Simulation summary

| Compound | Symmetry | Case | Method | Remark | Result |
|---|---|---|---|---|---|
| tetragonal molybdenum tetrafluoride | I4/mmm | - | r2SCAN+U+rVV10 | - | computed band gap 1.9 eV |
| monoclinic NbK3O4 | P2/c | - | hybrid DFT (HSE06) | - | computed Eg^dir 5.40 eV |
| BaAu2Ga2 | I4/mmm | - | r2SCAN+rVV10 | - | maximum directional plasma frequency ωp,max 6.07 eV; largest minus smallest principal plasma frequency 2.19 eV |
| orthorhombic TaTiB2 | Pmmm | - | DFT (r2SCAN) | - | ρ_calc 9.48 g/cm³; energy relative to the most stable decomposition products 64 meV/atom; cohesive energy Ec 7.11 eV atom⁻¹; N(EF) 0.28 per eV per atom |
| tetragonal Zn4Pt | I4/m | - | DFT (r2SCAN) | - | spin polarization of the current (negative for minority spin) 0.00 %; smallest unscreened plasma frequency for any polarisation direction 6.34 eV; maximum directional plasma frequency ωp,max 6.68 eV; product of bulk resistivity and electron mean free path 12.7 10⁻¹⁶ Ω m²; ρ0λ along the optimal transport axis 12.3 10⁻¹⁶ Ω m²; ρλ along the worst axis 13.5 10⁻¹⁶ Ω m² |
| ZnSn7O8 | R3 | (11-20) surface | r2SCAN+rVV10 | - | surface energy γ 0.5 J/m2 |
| hexagonal CuThSi | P6_3/mmc | - | DFT (r2SCAN) | - | maximum local moment m_max 0.15 μ_B; saturation magnetization 0.09 T; absolute spin polarisation at the Fermi level 51 %; energy of the lowest non-ferromagnetic order relative to the ferromagnetic state 10 meV per magnetic atom |
| monoclinic MoKRbO4 | C2/m | - | r2SCAN+rVV10 | - | net magnetic moment μ 0.0 Bohr magnetons per atom |
| triclinic Ga2In2ZnAs4Te | P1 | - | r2SCAN+rVV10 | - | formation energy per atom -0.4 eV atom⁻¹ |
| orthorhombic CdAu5Si | Cmcm | - | r2SCAN, from the Fermi surface | - | direction-averaged plasma frequency 5.15 eV |
| orthorhombic Nb3BiSbTe5 (311) surface | Fmm2 | - | r2SCAN+rVV10 | may be polar | surface energy γ 1.1 J/m2 |
| rhombohedral Ta2Hf4C5 | R-3m | - | r2SCAN+D4 | - | formation energy per atom -1.0 eV atom⁻¹ |
| monoclinic CdNa4P2 | Cc | - | DFT (r2SCAN) | - | volume per atom 21 Å³/atom |
| tetragonal chromium tantalate | P4_2/n | - | r2SCAN+U | the magnetic order is undecided | net magnetic moment μ 0.5 Bohr magnetons per atom |
| rhombohedral nitrogen trifluoride (10-17) surface | R3c | - | r2SCAN+rVV10 | - | surface energy γ 0.1 J/m2 |
| orthorhombic Cu2BiO4 | Imma | - | r2SCAN+U | - | bulk modulus 110 GPa |
| rhombohedral Nb2LaBaO3N3 (10-14) surface | R3 | - | DFT (r2SCAN) | - | surface energy γ 1.3 J/m2 |
| rhombohedral AgSe | R-3m | - | r2SCAN+D4 | - | volume per atom 25 Å³/atom |
| K2Cu3O2Cl | R-3m | - | r2SCAN+rVV10 | - | net magnetic moment μ 0.0 Bohr magnetons per atom |
| triclinic NbAgCs2Te4 | P-1 | - | r2SCAN+rVV10, at 300 K with vibrations | - | mean atomic volume at T = 300 K (r²SCAN, lattice vibrations included) 40.34 Å³/atom |
| BeSi2S | R3m | - | DFT (r2SCAN) | - | electronic dielectric permittivity εel (r2SCAN meta-GGA) 8.66 |
| tetragonal AlGa2InSb4 | I-42m | - | r2SCAN+rVV10 | - | rigidity modulus 30 GPa; modulus of elasticity in tension 76 GPa |
| monoclinic Mo3Bi2Te3 | C2/m | - | r2SCAN+rVV10 | - | bulk modulus 33 GPa |
| ScZrPd6 | P4/mmm | - | DFT (r2SCAN) | - | rigidity modulus 82 GPa; modulus of elasticity in tension 212 GPa |
| orthorhombic ReWB4 | Pmmn | - | time-dependent r2SCAN | - | main EELS peak energy (TDDFT) 26.6 eV |
| dimorphite (tetraarsenic trisulfide) | - | temperature: 600, bands: hse06, doping: 21 | r2SCAN's bands fitted to HSE06's (with spin-orbit coupling) | - | HSE06+SOC band gap of the bands used (negative for band overlap) 2.70 eV |
| Ti2PoO6 | Pbcn | - | hybrid DFT (HSE06) | - | computed band gap 3.9 eV |
| BeGeN2 | I-42d | temperature: 300, bands: hse06, carriers: holes, doping: 19 | phonons at Γ and the response to a field (r2SCAN) | - | εs (AMSET input) 9.1; effective polar optical phonon energy ħω_po 101 meV |
| tetragonal Re2TaTi | P4/mmm | - | DFT (r2SCAN) | - | volume per atom 16 Å³/atom |
| tetragonal BaMgO4 | P4/mmm | - | hybrid DFT (HSE06) | - | computed band gap 2.7 eV |
| tetragonal InSb2O6 | P4_2/mnm | - | r2SCAN+rVV10 | - | difference in %R between polarizations (λ = 633 nm) 0 points; ⟨ε2^inter⟩ (λ = 800–2500 nm) 2.0; mean absorption cross section per unit volume of a small sphere in water at wavelengths from 700 to 1350 nm 27.4 μm² per μm³; mean absorption cross section per unit volume of a small sphere in water at wavelengths from 400 to 700 nm 5.1 μm² per μm³ |
| orthorhombic PaO2Br | Cmcm | - | DFT (r2SCAN) | without LO-TO splitting | highest Γ-point phonon frequency 584 cm-1 |